Computed values

With r²SCAN on HSE06 geometries, we obtain for nitrogen in an interstitial position next to titanium substituting for hafnium (N_{i}–Ti_{Hf}) in baddeleyite-type hafnium(IV) oxide (charge 0, spin 1/2, about C1 symmetry, nucleus: O with 1 Ti at 1.94 Å and 2 Hf at 2.05 to 2.11 Å, 2.94 Å from the atom with the most spin) (remark: this charge is never the stable one; the sign means little, as η is near 1) a ¹⁷O C_Q of -1.80 MHz. Calculations on palladium substituting for zirconium (PdZr) in m-zirconium(IV) oxide (charge -3, spin 1/2, about C1 symmetry, nucleus: O with 2 Zr at 1.96 to 2.05 Å and 1 Pd at 2.16 Å, 2.16 Å from the atom with the most spin) with r²SCAN on HSE06 geometries yield a ¹⁷O C_Q of -1.31 MHz and a Voronoi spin population of the atom of 0.056 electrons. With r²SCAN on HSE06 geometries, we obtain for carbon substituting for oxygen (CO) in tetragonal rutile tin(IV) oxide (charge +3, spin 1/2, about C1 symmetry, nucleus: O with 3 Sn at 2.03 to 2.12 Å, 2.75 Å from the atom with the most spin) (remark: this charge is never the stable one; a lower, rearranged state exists) a ¹⁷O C_Q of 6.19 MHz and a Voronoi spin population of the atom of 0.058 electrons. With r²SCAN on HSE06 geometries, we obtain for copper in an interstitial position next to lanthanum substituting for aluminum (Cu_{i}–La_{Al}) in corundum (aluminum(III) oxide) (charge +3, spin 1, about C1 symmetry, nucleus: O with 1 Cu at 1.91 Å and 4 Al at 1.95 to 2.11 Å, 1.91 Å from the atom with the most spin) a ¹⁷O C_Q of -3.63 MHz and a Voronoi spin population of the atom of 0.170 electrons. With DD-PBE0 on HSE06 geometries, we obtain for Ge on Hf's site in HfSiO4 (I41/amd) (charge +1, spin 1/2, about C1 symmetry, nucleus: O with 1 Si at 1.57 Å and 1 Hf at 2.08 Å, 2.56 Å from the atom with the most spin) (remark: the sign means little, as η is near 1) a ¹⁷O C_Q of -3.23 MHz. Calculations on Ga on Si's site next to Mg on Si's site in α-quartz SiO2 (P3221) (charge 0, spin 1/2, about C1 symmetry, nucleus: O with 1 O at 1.33 Å and 1 Si at 1.72 Å, 1.33 Å from the atom with the most spin) with r²SCAN on HSE06 geometries yield a ¹⁷O C_Q of -13.7 MHz and a Voronoi spin population of the atom of 0.324 electrons. Calculations on osmium substituting for zinc (OsZn) in zincite (zinc monoxide) (charge +1, spin 3/2, about Cs symmetry, nucleus: O with 4 Zn at 1.97 to 1.98 Å, 3.44 Å from the atom with the most spin) with r²SCAN on HSE06 geometries (remark: the ground state is unsure) yield a ¹⁷O C_Q of 0.35 MHz and a Voronoi spin population of the atom of 0.035 electrons. Calculations on an oxygen monovacancy next to lithium substituting for gallium (VO–LiGa) in beta-gallium sesquioxide (C2/m, monoclinic) (charge +2, spin 1, on the Ga site with 4 O at a mean 1.84 Å and the O site with 3 Ga at a mean 1.91 Å, about Cs symmetry, nucleus: O with 3 Ga at 1.86 to 2.02 Å, 2.5 Å from the atom with the most spin, mean of 2 alike) with r²SCAN on HSE06 geometries yield a ¹⁷O C_Q of 2.06 MHz and a Voronoi spin population of the atom of 0.187 electrons. Calculations on scandium substituting for magnesium next to aluminum substituting for magnesium (ScMg–AlMg) in rocksalt magnesium monoxide (charge +1, spin 1/2, about C2v symmetry, nucleus: O with 1 Al at 1.96 Å and 5 Mg at 2.10 to 2.23 Å, 4.62 Å from the atom with the most spin, mean of 2 alike) with r²SCAN on HSE06 geometries yield a ¹⁷O C_Q of -1.58 MHz and a Voronoi spin population of the atom of 0.003 electrons. With r²SCAN on HSE06 geometries, we obtain for Si on La's site next to Zr on La's site in hexagonal La2O3 (P-3m1) (charge +1, spin 1/2, about Cs symmetry, nucleus: O with 1 Zr at 2.04 Å and 3 La at 2.42 to 2.47 Å, 2.04 Å from the atom with the most spin, mean of 2 alike) (remark: this charge is never the stable one) a ¹⁷O C_Q of -0.54 MHz and a Voronoi spin population of the atom of 0.060 electrons. Calculations on fluorine substituting for oxygen next to calcium substituting for yttrium (FO–CaY) in cubic yttrium sesquioxide (Ia-3, cubic) (charge +1, spin 1/2, on the Y site with 6 O at a mean 2.28 Å, about C1 symmetry, nucleus: O with 4 Y at 2.24 to 2.34 Å, 2.84 Å from the atom with the most spin) with HSE06 (remark: the sign means little, as η is near 1) yield a ¹⁷O C_Q of -1.05 MHz and an asymmetry parameter of the electric-field-gradient (EFG) tensor of 0.98. With r²SCAN on HSE06 geometries, we obtain for hydrogen in an interstitial position next to gallium substituting for titanium (H_{i}–Ga_{Ti}) in rutile titanium(IV) oxide (P42/mnm, tetragonal) (charge -1, spin 1/2, about C1 symmetry, nucleus: O with 3 Ti at 1.87 to 2.04 Å, 2.04 Å from the atom with the most spin) (remark: the sign means little, as η is near 1) a ¹⁷O C_Q of 1.18 MHz. Calculations on a zirconium monovacancy (VZr) in zircon-type ZrSiO4 (charge -1, spin 1/2, about C1 symmetry, nucleus: O with 1 Si at 1.63 Å and 2 Zr at 2.13 to 2.34 Å, 2.76 Å from the atom with the most spin) with r²SCAN on HSE06 geometries (remark: this charge is never the stable one; the state is in doubt; the sign means little, as η is near 1) yield a ¹⁷O C_Q of 2.58 MHz. With r²SCAN on HSE06 geometries, we obtain for molybdenum substituting for germanium (MoGe) in argutite (germanium(IV) oxide) (charge 0, spin 1, about D2h symmetry, nucleus: O with 3 Ge at 1.87 to 1.92 Å, 3.46 Å from the atom with the most spin, mean of 4 alike) a ¹⁷O C_Q of 7.85 MHz and a Voronoi spin population of the atom of 0.004 electrons. With r²SCAN on HSE06 geometries, we obtain for sulfur substituting for oxygen (SO) in HfZrO4 (hafnium zirconate) (Pc, monoclinic) (polar orthorhombic phase, Hf and Zr in alternate (001) planes, charge +1, spin 1/2, on the O site with 2 Hf and 1 Zr at a mean 2.11 Å, about C1 symmetry, nucleus: O with 2 Hf at 2.05 to 2.26 Å and 1 Zr at 2.17 Å, 2.74 Å from the atom with the most spin) (remark: this charge is never the stable one) a ¹⁷O C_Q of 1.94 MHz and a Voronoi spin population of the atom of 0.117 electrons. With r²SCAN on HSE06 geometries, we obtain for nickel substituting for titanium (NiTi) in antiferrodistortive strontium titanium trioxide (charge -1, spin 1/2, about C1 symmetry, nucleus: O with 1 Ni at 1.90 Å, 1 Ti at 1.99 Å and 4 Sr at 2.65 to 2.77 Å, 1.9 Å from the atom with the most spin) (remark: some of the distortion may be the host's own) a ¹⁷O C_Q of -6.17 MHz and a Voronoi spin population of the atom of -0.028 electrons.